Simulation summary

| Formula | Symmetry | Case | Theory | Remark | Result |
|---|---|---|---|---|---|
| HfS2 | R-3m | Sc on Hf's site, in the growth that favours it most | r2SCAN+rVV10 with HSE06 band edges | further charges may be stable | formation energy in the -1 charge state with the Fermi level at the valence band maximum 1.39 eV |
| Al<sub>2</sub>GeN<sub>4</sub>Zn | I-42m, No. 121 | C substitutional on N | r2SCAN with HSE06 band edges | - | FWHM at room temperature of the luminescence from electron capture by a centre of charge 0 0.48 eV |